Computed values

Sn3PbO8 (space group Pm) | LDA | computed min. direct gap: 0.630 eV
MgSc2SnO6 (space group R3) | SevenNet-l3i5 (machine-learned potential) | formation enthalpy: -2.78 eV per atom
CoPtNi2Si4 (space group I4mm), biaxial ε_∥ = +1.2%, (001) plane | PBEsol | mean atomic volume: 12.0 Å3/atom
Hf6VSb2 (space group P-62m), at 3 gigapascals | PBEsol+DMFT | computed bandgap energy: 0.00 eV
Ti4GaC2S (space group P-6m2) | MACE-MPA-0 (machine-learned potential) | lowest Γ-point phonon frequency excluding acoustic modes (imaginary reported as negative): 101.7 cm-1
PdGe4 (space group P3121) | PBEsol (remark: doubtful: the average over energy may be far from the value at the Fermi level itself, and can even change the other way) | N(E) within ~0.4 eV of E_F: 0.338 states/eV per atom
MoAg (space group R-3m) | PBEsol | computed bandgap energy: 0.00 eV
CoNi4Al5 (space group P3m1), at 2 gigapascals | r2SCAN+rVV10 | net magnetic moment μ: 0.20 μB per atom